Computed values

DFT-r2SCAN predicts that GaRhS3 in Pnma has an electron effective mass along the b axis of 0.64 m₀, an a-axis electron effective mass of 1.0 m₀ and a m_e*[001] of 4.4 m₀.
DFT-r2SCAN predicts that orthorhombic silver niobate in Pbcm has a m_e*[001] of 0.39 m₀, an electron effective mass along the b axis of 0.87 m₀ and an a-axis electron effective mass of 1.1 m₀.
DFT-r2SCAN predicts that MgInGaS4 in Imma has an a-axis electron effective mass of 0.15 m₀, a m_e*[001] of 0.18 m₀ and an electron effective mass along the b axis of 0.21 m₀.
r2SCAN+U gives CsBa2CoO4 in Cmcm a m_e*[001] of 27 m₀ and an a-axis electron effective mass of 29 m₀.